Formula; Symmetry; Case; Method; Number of unpaired electrons per defect of charge +1; Number of unpaired electrons per defect of charge 0; Number of unpaired electrons per defect of charge -1
PtO2N2; R-3m; F on O's site; r2SCAN+rVV10 with HSE06 band edges; 0.00; 1; 0.00